According to r2SCAN, Ca3MgO4 [Cmmm] has a Ca RMS displacement per axis at 0 K of 0.043 Å, a Mg RMS displacement per axis at 0 K of 0.058 Å and an O RMS displacement per axis at 0 K of 0.058 Å.
According to r2SCAN+U, tetragonal Eu<sub>2</sub>MnSi<sub>2</sub>O<sub>7</sub> [P-42<sub>1</sub>m] has a Eu RMS displacement per axis at 0 K of 0.038 Å, a Mn RMS displacement per axis at 0 K of 0.045 Å, a Si RMS displacement per axis at 0 K of 0.043 Å and an O RMS displacement per axis at 0 K of 0.062 Å.
According to r2SCAN, tetragonal BaPd<sub>2</sub>P<sub>2</sub> [P4/mmm] has a Ba RMS displacement per axis at 0 K of 0.041 Å, a Pd RMS displacement per axis at 0 K of 0.043 Å and a P RMS displacement per axis at 0 K of 0.051 Å.
According to r2SCAN+U, tetragonal Y<sub>2</sub>Cr<sub>2</sub>O<sub>7</sub> [I4<sub>1</sub>/a] has an Y RMS displacement per axis at 0 K of 0.042 Å, a Cr RMS displacement per axis at 0 K of 0.038 Å and an O RMS displacement per axis at 0 K of 0.054 Å.
At the r2SCAN level, cubic LaRhSi [P2<sub>1</sub>3] shows a La RMS displacement per axis at 0 K of 0.040 Å, a Rh RMS displacement per axis at 0 K of 0.041 Å and a Si RMS displacement per axis at 0 K of 0.052 Å.
At the r2SCAN+rVV10 level, Sc2Te3 [Immm] shows a Sc RMS displacement per axis at 0 K of 0.050 Å and a Te RMS displacement per axis at 0 K of 0.041 Å.
According to r2SCAN, rhombohedral NaInS<sub>2</sub> [R-3m] has a Na RMS displacement per axis at 0 K of 0.071 Å, an In RMS displacement per axis at 0 K of 0.039 Å and a S RMS displacement per axis at 0 K of 0.052 Å.
At the r2SCAN+rVV10 level, vacancy-ordered double perovskite Cs<sub>2</sub>TeI<sub>6</sub> shows a Cs RMS displacement per axis at 0 K of 0.058 Å, a Te RMS displacement per axis at 0 K of 0.041 Å and an I RMS displacement per axis at 0 K of 0.054 Å.
According to r2SCAN+U, orthorhombic Li<sub>3</sub>FeF<sub>6</sub> [Pna2<sub>1</sub>] has a Li RMS displacement per axis at 0 K of 0.089 Å, a Fe RMS displacement per axis at 0 K of 0.042 Å and a F RMS displacement per axis at 0 K of 0.064 Å.
At the r2SCAN+rVV10 level, SnP2O6F2 [P-3] shows a Sn RMS displacement per axis at 0 K of 0.034 Å, a P RMS displacement per axis at 0 K of 0.042 Å, an O RMS displacement per axis at 0 K of 0.060 Å and a F RMS displacement per axis at 0 K of 0.065 Å.
At the r2SCAN level, Li4P2O7 [P-1] shows a Li RMS displacement per axis at 0 K of 0.083 Å, a P RMS displacement per axis at 0 K of 0.042 Å and an O RMS displacement per axis at 0 K of 0.060 Å.
According to r2SCAN, monoclinic Mg<sub>2</sub>Pd<sub>3</sub>O<sub>8</sub> [C2/m] has a Mg RMS displacement per axis at 0 K of 0.051 Å, a Pd RMS displacement per axis at 0 K of 0.029 Å and an O RMS displacement per axis at 0 K of 0.052 Å.